First-principles data

* the reaction Al(CH3)2* + MoO2Cl2* → Al(CH3)2Cl* + MoO2Cl* on Mo(111): harmonic transition-state theory on optB88-vdW//rev-vdW-DF2 (remark: the same calculation in rev-vdW-DF2 missed its lab check on barriers) log10 of the backward rate constant in s⁻¹ (300 °C, per site at unit coverages) 7.2